Computed values

| Formula | Space group | System | Theory | Remark | Mean H–Sc distance (defect H to 4 Sc neighbours) [Å] |
|---|---|---|---|---|---|
| cubic Sc2O3 | Ia-3 | vacancy of O next to interstitial H, charge +1, C1 symmetry | PBEsol at r²SCAN's lattice | the H fills the vacancy | 2.225 |